Simulation summary

| formula | space group | system | method | remark | result |
|---|---|---|---|---|---|
| Ti at the coincidence interface of W(001) with TiN(001) | - | one solute atom per 0.80 nm², matched at 8:9 surface cells, rotated by 45°, TiN strained by -0.2% and -0.2% | RPBE | the same calculation in r2SCAN missed its lab check; an idealized interface, with no sites tried inside the TiN | Δ(2γ_int) per solute atom in the Rice-Wang model, solute on the TiN fracture surface (negative = embrittling) 3.41 eV |
| H-covered Si$_{0.5}$Ge$_{0.5}$(100) surface (2×1, 1 H on each dimer atom) | - | etch step (*Ge)2(*SiH)Ge• + IF5(g) → (*Ge)2(*SiH)GeF + IF4(g) (the dangling bond taking F from IF5), 1.22 nm² surface cell | r²SCAN+rVV10 | not checked against measurements; one random arrangement of the alloy | reactant adsorption energy (negative if bound) -0.34 eV |
| amorphous indium gallium oxide with an atomic In:Ga ratio of 3:1 | - | In atom (bonded to 7 O; 3.89 Å from the defect) at interstitial H (charge -1; as H on metal; nearest metals Ga at 1.6 Å, Ga at 2.9 Å, In at 2.9 Å, In at 3.0 Å and Ga at 3.2 Å) | r2SCAN | such values missed their lab check, which had only other elements; a learned potential made the glass; usually not the lowest form at this charge | QCC C_Q for In-115 -180 MHz; η (EFG) 0.34 |
| Mn_Al at the Σ3 (111)[1-10] STGB in CsCl-type RuAl | - | 0.62 nm² per solute atom | r2SCAN | not checked against measurements; the fracture surfaces are metastable | Rice-Wang change in work of separation per solute atom, solute at its most stable site on either fracture surface (negative if embrittling) -0.30 eV; solute-induced change in work of separation, with the solute at its most stable site on either fracture surface -0.08 J m-2; surface segregation energy from a substitutional site in bulk RuAl, solute at its most stable site on either fracture surface (negative if bound) -0.30 eV |
| HfO$_4$Si | I4$_1$/amd, #141 | nearest-neighbor Ti$_\text{Hf}$–V$_\text{O}$ pair, lowest-energy configuration for each charge state | HSE06 | not checked against measurements | relaxation volume ΔV$_{rel}$ of the 0 charge state -9.9 Å^3; biaxial strain coefficient of the formation energy, (001) plane, tensile strain positive, charge state q = 0 174 meV/%; lowest slope of formation energy vs. tensile strain among defect orientations, uniaxial stress along [100], charge 0 74 meV/%; highest slope of formation energy vs. tensile strain among defect orientations, uniaxial stress along [100], charge 0 91 meV/% |
| bare Ge(100) p(2×2) surface with tilted dimers | - | Si atom (bonded to 3 H and N) of intact adsorbed SiH3(NiPr2), adsorbate coverage of 0.78 per nm² | HSE06 ΔSCF on r²SCAN+rVV10 geometries | not checked against measurements | ΔE$_B$(Si 2p3/2) relative to gaseous SiH$_3$(NiPr$_2$) (reference Si bound to 3 H and N) -0.35 eV |
| t-phase ZrO$_2$ (space group P42/nmc) with 6.25 cation% La and 3.12 cation% Mo | - | unstressed, disorder represented by a single Zr$_{29}$La$_2$MoO$_{64}$ quasirandom cell | r²SCAN+rVV10 | this method missed its lab check | relative energy (polar Pca2_1 phase = 0) -7.6 meV per formula unit |
| unsupported (0001) nanosheet of 6 cation layers taken from the wurtzite polymorph of ZnO (P6_3mc) | - | 2×2 lateral supercell (A = 36 Å²), F⁻ anions added on the positive polar face and H⁺ cations on the negative one, 3 per face | PBEsol on r²SCAN+rVV10 geometries | not checked against measurements; unsure, as the film's gap is nearly or fully closed in r2SCAN+rVV10; includes the effect of the field from its faces' net charge | surface excess energy per unit area relative to the parent crystal and gaseous HF at 0 K, averaged over both sides 0.574 J m-2; excess energy over bulk wurtzite (space group P63mc) and isolated HF at 0 K 108.0 meV per cation |
| N absorbed interstitially just under the (10-11) surface of Ru | - | least strongly bound atom of the N adlayer (10.6 nm⁻², 7 per cell), lowest-energy site at a depth of up to 2.15 Å, other adatoms remaining on the surface | rev-vdW-DF2 | this method missed its lab check on pure metals; reference state: metastable, as a structure with two adatoms bonded lies lower | ΔE relative to on-surface N 0.21 eV |
| atomic H adsorbed on Al-terminated γ-TiAl(110) precovered with 4.4 N(CH3)2 per nm² | - | 1.37 nm² cell | optB88-vdW//rev-vdW-DF2 | the same calculation in rev-vdW-DF2 missed its lab check on clean surfaces | formation energy E$_f$ with respect to gaseous H$_2$ -0.80 eV; ΔE$_{ads}$ relative to the clean surface (positive = weaker adsorption) -0.25 eV |
| gaseous pyrazine | - | - | binary-encounter-Bethe (BEB) theory on G0W0 levels//ωB97X-D3(BJ) | not checked against measurements | 10 eV total electron ionisation (EI) cross-section 0.0117 Å²; 12 eV total electron ionisation (EI) cross-section 0.497 Å²; 15 eV total electron ionisation (EI) cross-section 1.68 Å²; 20 eV total electron ionisation (EI) cross-section 4.13 Å²; 30 eV total electron ionisation (EI) cross-section 8.00 Å²; 50 eV total electron ionisation (EI) cross-section 11.4 Å² |
| clean (100) facet of the cubic polymorph of TaN (distorted structure) | - | surface Ta atom (bonded to 5 N, and to N of the adsorbate; 0.6 Å below the adsorbate-free surface's top heavy atom) beside intact adsorbed pyrrole, adsorbate coverage of 0.65 per nm² | r²SCAN on r²SCAN+rVV10 geometries | the thin slab distorts; the surface is metastable, as it has a lower form | ground-state q$_{Bader}$(Ta) 1.92 e; Bader charge of Ta with the core hole (hole charge included) 1.42 e |